Computed values

formula & symmetry & system & functional & remark & result \\
\hline
OH-terminated α-cristobalite SiO2(101), 4.9 single SiOH/nm² & - & reaction O-SiMe3* + OH → O-SiMe2(OH)* + Me (ligand's substitution by a radical; following O-H* + SiMe3(NMe2) → O-SiMe3* + HNMe2; the grafted Si is bonded to one O of the surface), 1.63 nm² simulation cell & transition-state theory on HSE06-D3(BJ)//r²SCAN+rVV10 & not checked against measurements; a barrierless path may exist; other bonds change too & log₁₀ of the rate of crossing the barrier from the gas, per free site, in s⁻¹, at p = 1 Torr and T = 100 °C -0.2; log₁₀ of the rate of crossing the barrier from the gas, per free site, in s⁻¹, at p = 1 Torr and T = 200 °C 0.4; log₁₀ of the rate of crossing the barrier from the gas, per free site, in s⁻¹, at p = 1 Torr and T = 300 °C 0.8; log₁₀ of the rate of crossing the barrier from the gas, per free site, in s⁻¹, at p = 1 Torr and T = 400 °C 1.1 \\
SiH3F adsorbed on Si-terminated C54-TiSi2(111) & - & - & optB88-vdW//rev-vdW-DF2 & the same calculation in rev-vdW-DF2 missed its lab check on binding energies; some starts fell apart, so it may be short-lived & adsorption free energy in the harmonic approximation at 200 °C and 10 Pa 0.74 eV; adsorption free energy in the harmonic approximation at 300 °C and 10 Pa 0.97 eV; adsorption free energy in the harmonic approximation at 400 °C and 10 Pa 1.20 eV \\
gas-phase dissociation Zn(OH)(hfac)⁺ → Zn(OH)⁺ + hfac & - & hfac: hexafluoroacetylacetonato & ωB97M-V//ωB97X-D3(BJ) & not checked against measurements & 0 K dissociation energy 3.07 eV \\
3C-SiC & - & substitutional vanadium on the Si site & DD-RSH-CAM & less sure for a partly filled d or f shell; a lower state may be missing; this method missed its lab check & E(+1/0) - E_VBM 1.10 eV; donor ionization energy (+1/0) 1.34 eV; acceptor ionization energy (0/-1) 1.91 eV; E_CBM - E(0/-1) 0.53 eV \\
cubic In2O3 & - & N at an interstitial site, charge 0, spin 1/2, about C1 symmetry, nucleus: N with 1 O at 1.34 Å and 3 In at 2.13 to 2.40 Å, part of the defect and with the most spin & PBEsol on HSE06 geometries & - & isotropic part of the nitrogen-14 hyperfine tensor 11.8 MHz; ¹⁴N dipolar HFCC A_dip (A∥ = A_iso + 2A_dip) 24.8 MHz; quadrupolar coupling constant CQ for nitrogen-14 -5.06 MHz; local spin population from Voronoi analysis 0.495 electrons \\
gas-phase dissociative ionization e⁻ + ZnMe(SiH3) → ZnMe⁺ + SiH3 + 2 e⁻ & - & - & B2GP-PLYP-D3(BJ)//ωB97X-D3(BJ) & not checked against measurements & thermochemical threshold Eth(0 K) 10.16 eV \\
reaction Ni(CH2CHCH2)(Cp)* + H* → Ni(CH2CHCH2)* + CpH* on Ni-terminated δ-Ni2Si(100) (axes b < a < c) & - & - & harmonic transition-state theory on rev-vdW-DF2 & this method missed its lab check on barriers & log10 of the site-normalized forward rate constant in s⁻¹ at unit coverages, 200 °C 6.1; log10 of the site-normalized forward rate constant in s⁻¹ at unit coverages, 300 °C 7.2; log10 of the site-normalized forward rate constant in s⁻¹ at unit coverages, 400 °C 8.0; log10 of the reverse reaction rate per site in s⁻¹ at unit coverages and 300 °C 4.4 \\
hexagonal ZrB2 & No. 191 & AlB2-type crystal, [0001] shear loading on (11-20), cell otherwise free to relax & r2SCAN & not checked against measurements; in r2SCAN an instability sets in before the peak & engineering shear strain γ at the ideal shear strength 28 % \\